DFT results

When O substituting for P (site 3 of 3) in Al3NP2 [P-4m2] (1 in 16) is calculated with PBEsol (remark: doubtful), the M_tot per cell is 0.185 μB and the largest local spin magnetic moment μ_spin is 0.003 μB.